{"formula": "La3AgSnSe7", "sg": "P63", "xc": "r²SCAN+rVV10", "shear modulus [GPa]": 28, "modulus of elasticity [GPa]": 71}
{"formula": "LaBi", "sg": "Fm-3m", "xc": "r²SCAN+rVV10", "shear modulus [GPa]": 31, "modulus of elasticity [GPa]": 78}